formula, system, method, remark, "log10(r_net / s⁻¹) per site at 150 °C, competing reactions neglected", "log10(r_net / s⁻¹) per site at 250 °C, competing reactions neglected", "log10(r_net / s⁻¹) per site at 350 °C, competing reactions neglected", "log10(r_net / s⁻¹) per site at 450 °C, competing reactions neglected"
wurtzite CoO(0001) with 5.7 bridging OH per nm² (a model of cobalt's native oxide), "reaction O-H* + Hf(NEtMe)4 → O-Hf(NEtMe)3* + HNEtMe (Hf(NEtMe)4 = tetrakis(ethylmethylamido)hafnium), 1.40 nm² cell, gas at 10 Pa", transition-state theory on HSE06-D3(BJ)//r²SCAN+rVV10, r2SCAN+rVV10 missed its lab check on sticking probabilities; includes a rearrangement of the surface, 4.1, 4.1, 4.0, 4.0